DFT results

When Ba1 F6 Te1 (space group R-3, No. 148) (gap: G0W0) is calculated with the Bethe-Salpeter equation (on r²SCAN's bands), the lowest singlet exciton binding energy from the Bethe–Salpeter equation is 1.413 eV, the first bright exciton energy above S_1 is 0.000 meV, the splitting between the lowest singlet and the first non-dark singlet is 0.000 meV, the first bright exciton's total oscillator strength is 3.62 per nm³, the first bright exciton's oscillator strength in its most strongly absorbed polarisation is 5.4 per nm³ and the ΔE_ST is 1612.8 meV.

When β-NaFeO2-type zinc germanium nitride (temperature: 300, grain: 2) is calculated with r2SCAN, the r2SCAN BTE lattice thermal conductivity along c at 300 K is 67.74 W/m-K.

We ran r2SCAN on Pd5Si3 (space group Pbam) and found that its formation enthalpy is -0.50 eV per atom.

We ran r²SCANh on MgWO4 (space group P-1) and found that its static ε_r is 12.2. In experiments on MgWO4 (P2/c), the static permittivity is 18 (298 K, component eps11, 5-500 kHz).

When N5 Ti4 Zn1 (space group I4/m, No. 87) is calculated with r2SCAN, the modulus of rigidity is 181 GPa and the Young modulus is 445 GPa.

When Sr4Si4C3 (space group P21) is calculated with r2SCAN, the mass density is 3.29 g/cm^3, the energy above the convex hull of competing phases is 185 meV per atom and the cohesive energy (E_coh) is 4.64 eV per atom.

When antiperovskite Ti3InN is calculated with PBEsol, the mass density is 6.33 g/cm^3, the energy above the convex hull of competing phases is 14 meV per atom and the density of states at the Fermi energy is 0.92 per eV per atom. In experiments on it, the density is 6.15 g/cm³ (cubic, X-ray density).

We ran r²SCAN, Reuss's bound at 300 K on Hf1 Nb3 O6 (space group R-3, No. 148) and found that its r2SCAN-calculated K_Reuss at 300 K is 148.5 GPa.

When RbTaO3 (space group R3m) is calculated with a fit to the RPA's screening (on r²SCAN's bands), the range-separation parameter is 1.41 Å⁻¹.

When Ga3 H1 N3 Na1 (space group Cmc21, No. 36) is calculated with HSE06, the theoretical band gap is 3.58 eV.

We ran r²SCAN+rVV10 on the (0001) surface of Zr3Te2I6 (space group P-3m1) and found that its work function Φ is 4.38 eV.

We ran r2SCAN on Cr4 In1 Ni1 S8 (space group F-43m, No. 216) and found that its formation enthalpy is -0.96 eV per atom.

When Hf1 S6 Tb3 (space group Pnnm, No. 58) is calculated with r²SCAN+rVV10, the modulus of rigidity is 49 GPa and the Young modulus is 125 GPa.

We ran r2SCAN on Au1 Ge1 (space group Cmmm, No. 65) (spin-paired calculation) and found that its formation enthalpy is 0.16 eV per atom.

We ran Boltzmann equation in r²SCAN, with Cr's mass set to 27 on orthorhombic CrVO4 (space group Cmcm) (temperature: 300, mass of: Cr, mass: 27.0) and found that its average phonon linewidth-to-frequency ratio at 300 K from the r2SCAN Boltzmann transport equation with the mass of one element modified is 0.62 %, its off-diagonal share of the phonon thermal conductivity at 300 K from r2SCAN Boltzmann transport with one atomic species assigned a different mass is 0.98 %, its r2SCAN BTE 4ph share of heat-carrying phonon scattering at T = 300 K with mass substitution on one element is 3.5 % and its mean free path Λ_50 at which the normalized cumulative κ_lat reaches 0.5 (r²SCAN BTE, one element's mass modified, T = 300 K) is 72.7 nm.

When Li1 Sb1 Zn2 (space group Fm-3m, No. 225) is calculated with r2SCAN, the V/N is 19.1 Å³ per atom.